Simulation summary

| Formula | Symmetry | Case | Method | Remark | Result |
|---|---|---|---|---|---|
| As2GaIn5Sb4 | C2, no. 5 | - | r2SCAN+D3(BJ)-ATM | - | V/N 31.4 Å^3/atom |
| tantalum nickel phosphide (Ta4NiP) | P4/mcc, no. 124 | (101) face, 7.6 Å film | DFT (LDA) | doubtful: it includes the strain energy of another functional's geometry | specific surface energy 3.12 J/m² |
| TaNbMoRh intermetallic | F-43m, no. 216 | Ir_{Rh}, 1 in 8 | MS-B86bl | doubtful: it includes the strain energy of another functional's geometry | ΔE_sub -0.30 eV |
| Pd2CuSn intermetallic | P4/mmm, no. 123 | neutral V_{Cu}, 32-atom cell, from the pure elements | DFT (PBEsol) | - | energy of formation 0.45 eV |